According to DFT (r2SCAN), RuP4 (C2/c) (remark: without LO-TO splitting) has a highest zone-center phonon of 573 cm⁻¹.
According to r2SCAN+rVV10, Al3CrO4(OH)4 (R3m, rhombohedral) has a magnetic moment of 0.0 μB per atom.
According to DFT (r2SCAN), ScCo2Ge2 (I4/mmm, tetragonal) has a formation energy of -0.5 eV per atom.
According to DFT (r2SCAN), skutterudite NiSb3 has a calculated band gap of 0.0 eV.